Calculated properties

1. SrCa3Al8 (space group R3m): DFT-r2SCAN worst-axis ρ0λ 13.5 ×10⁻¹⁶ Ω m²
2. Mg2Ir2Ge (space group C2/c): DFT-r2SCAN ε′(633 nm) 4.5, dielectric loss factor ε″ at 633 nm wavelength 16